DFT results

Y6AlSi2 (space group Immm) | r²SCAN, for the best-conducting or the mean polarisation (remark: above a zero of ε1 at 0.85 eV that is too damped to count) | lowest plasmon energy (best-conducting or mean polarization): 13.45 eV
YTaN2(102) surface (space group Pnma) | r2SCAN | electron work function: 2.50 eV